First-principles data

Within PBEsol, gamma-SrRh2As2 (at the r2SCAN equilibrium geometry) is found to have a product ρλ of resistivity and mean free path (constant mean free path, along a) of 14.5 ×10⁻¹⁶ Ω m², a product ρλ of resistivity and mean free path (constant mean free path, along c) of 15.3 ×10⁻¹⁶ Ω m² and a product ρλ of resistivity and mean free path (constant mean free path, from the conductivity's mean over directions) of 14.7 ×10⁻¹⁶ Ω m².
CrB-type NbB in Cmcm was studied in LAK (remark: not checked against measurements), where its product ρλ of resistivity and mean free path (constant mean free path, along a) equals 19.2 ×10⁻¹⁶ Ω m², its product ρλ of resistivity and mean free path (constant mean free path, along b) equals 13.1 ×10⁻¹⁶ Ω m², its product ρλ of resistivity and mean free path (constant mean free path, along c) equals 12.6 ×10⁻¹⁶ Ω m² and its product ρλ of resistivity and mean free path (constant mean free path, averaged over directions) equals 14.4 ×10⁻¹⁶ Ω m².
BaTl2 in P63/mmc (r2SCAN structure) was studied in r²SCAN, where its product ρλ of resistivity and mean free path (constant mean free path, along a) equals 89.7 ×10⁻¹⁶ Ω m², its product ρλ of resistivity and mean free path (constant mean free path, along c) equals 156 ×10⁻¹⁶ Ω m² and its product ρλ of resistivity and mean free path (constant mean free path, from the conductivity's mean over directions) equals 105 ×10⁻¹⁶ Ω m².
Within r²SCAN, monoclinic Cu5Sn2Te7 in C2 (r²SCAN geometry, b < c < a setting) (remark: without dispersion, so weakly bound layers or chains may lie too far apart) is found to have a product ρλ of resistivity and mean free path (constant mean free path, from the conductivity's mean over directions) of 43.6 ×10⁻¹⁶ Ω m².
Within LAK, tetragonal Nb3Si in I-4 (at the r2SCAN equilibrium geometry) is found to have a product ρλ of resistivity and mean free path (constant mean free path, along a) of 30.5 ×10⁻¹⁶ Ω m², a product ρλ of resistivity and mean free path (constant mean free path, along c) of 52.7 ×10⁻¹⁶ Ω m² and a product ρλ of resistivity and mean free path (constant mean free path, from the conductivity's mean over directions) of 35.5 ×10⁻¹⁶ Ω m².
hexagonal Zr5ZnSn3 in P6_3/mcm (at the r2SCAN equilibrium geometry) was studied in HSE06, where its product ρλ of resistivity and mean free path (constant mean free path, along a) equals 41.5 ×10⁻¹⁶ Ω m², its product ρλ of resistivity and mean free path (constant mean free path, along c) equals 11.5 ×10⁻¹⁶ Ω m² and its product ρλ of resistivity and mean free path (constant mean free path, from the conductivity's mean over directions) equals 22.2 ×10⁻¹⁶ Ω m².
HfGa2 in I41/amd (r2SCAN structure) was studied in LAK, where its product ρλ of resistivity and mean free path (constant mean free path, along a) equals 15.6 ×10⁻¹⁶ Ω m², its product ρλ of resistivity and mean free path (constant mean free path, along c) equals 31.2 ×10⁻¹⁶ Ω m² and its product ρλ of resistivity and mean free path (constant mean free path, from the conductivity's mean over directions) equals 18.7 ×10⁻¹⁶ Ω m².
tetragonal LuNi2Si2 in I4/mmm was studied in PBEsol (remark: not checked against measurements), where its product ρλ of resistivity and mean free path (constant mean free path, along a) equals 11.3 ×10⁻¹⁶ Ω m², its product ρλ of resistivity and mean free path (constant mean free path, along c) equals 7.19 ×10⁻¹⁶ Ω m² and its product ρλ of resistivity and mean free path (constant mean free path, averaged over directions) equals 9.50 ×10⁻¹⁶ Ω m².
cubic SnP was studied in HSE06 (remark: not checked against measurements), where its product ρλ of resistivity and mean free path (constant mean free path) equals 9.20 ×10⁻¹⁶ Ω m².
CaCd2 in Imma (r2SCAN structure, axes a < b < c) was studied in r2SCAN+SOC, where its product ρλ of resistivity and mean free path (constant mean free path, along a) equals 16.1 ×10⁻¹⁶ Ω m², its product ρλ of resistivity and mean free path (constant mean free path, along b) equals 15.2 ×10⁻¹⁶ Ω m², its product ρλ of resistivity and mean free path (constant mean free path, along c) equals 14.9 ×10⁻¹⁶ Ω m² and its product ρλ of resistivity and mean free path (constant mean free path, from the conductivity's mean over directions) equals 15.4 ×10⁻¹⁶ Ω m².
Within HSE06, trigonal MgAl2Si2 in P-3m1 (at the r2SCAN equilibrium geometry) is found to have a product ρλ of resistivity and mean free path (constant mean free path, along a) of 107 ×10⁻¹⁶ Ω m², a product ρλ of resistivity and mean free path (constant mean free path, along c) of 72.2 ×10⁻¹⁶ Ω m² and a product ρλ of resistivity and mean free path (constant mean free path, from the conductivity's mean over directions) of 92.1 ×10⁻¹⁶ Ω m².
3R-Ta2CS2 (at the r2SCAN equilibrium geometry) was studied in PBEsol (remark: without dispersion, so weakly bound layers or chains may lie too far apart), where its product ρλ of resistivity and mean free path (constant mean free path, along a) equals 14.0 ×10⁻¹⁶ Ω m², its product ρλ of resistivity and mean free path (constant mean free path, along c) equals 223 ×10⁻¹⁶ Ω m² and its product ρλ of resistivity and mean free path (constant mean free path, from the conductivity's mean over directions) equals 20.3 ×10⁻¹⁶ Ω m².
Within r²SCAN, tetragonal LaPd2Ga2 in P4/nmm (at the r2SCAN equilibrium geometry) (remark: a lower, magnetic state may exist) is found to have a product ρλ of resistivity and mean free path (constant mean free path, along a) of 9.88 ×10⁻¹⁶ Ω m², a product ρλ of resistivity and mean free path (constant mean free path, along c) of 32.6 ×10⁻¹⁶ Ω m² and a product ρλ of resistivity and mean free path (constant mean free path, from the conductivity's mean over directions) of 12.9 ×10⁻¹⁶ Ω m².
Within PBEsol, hexagonal Mo5Ge3C in P6_3/mcm (at the r2SCAN equilibrium geometry) is found to have a product ρλ of resistivity and mean free path (constant mean free path, along a) of 21.7 ×10⁻¹⁶ Ω m², a product ρλ of resistivity and mean free path (constant mean free path, along c) of 9.36 ×10⁻¹⁶ Ω m² and a product ρλ of resistivity and mean free path (constant mean free path, from the conductivity's mean over directions) of 15.1 ×10⁻¹⁶ Ω m².
Rh5B4 in P63/mmc (r2SCAN structure) was studied in LAK, where its product ρλ of resistivity and mean free path (constant mean free path, along a) equals 16.4 ×10⁻¹⁶ Ω m², its product ρλ of resistivity and mean free path (constant mean free path, along c) equals 14.6 ×10⁻¹⁶ Ω m² and its product ρλ of resistivity and mean free path (constant mean free path, from the conductivity's mean over directions) equals 15.8 ×10⁻¹⁶ Ω m².
Within r2SCAN+SOC, orthorhombic Ir2Si in Pnma (relaxed using the r2SCAN functional, b the shortest axis and c the longest) is found to have a product ρλ of resistivity and mean free path (constant mean free path, along a) of 17.5 ×10⁻¹⁶ Ω m², a product ρλ of resistivity and mean free path (constant mean free path, along b) of 15.6 ×10⁻¹⁶ Ω m², a product ρλ of resistivity and mean free path (constant mean free path, along c) of 30.8 ×10⁻¹⁶ Ω m² and a product ρλ of resistivity and mean free path (constant mean free path, from the conductivity's mean over directions) of 19.5 ×10⁻¹⁶ Ω m².